DFT results

Compound	Case	Method	Remark	Minimum C-Cu distance [Å]	Bader charge of the C solute [e]	V_Vor of solute C [Å^3]
fcc Cu bicrystal with an asymmetric 52.2° Σ75 boundary (3 4̄ 0)∥(2 1̄1 10) and interstitial C at the boundary	site ranked 3 of 70 from the most stable by a learned potential, 1.04 solute atoms per nm²	r2SCAN meta-GGA	may depend on the cell's size	1.99	-1.00	8.1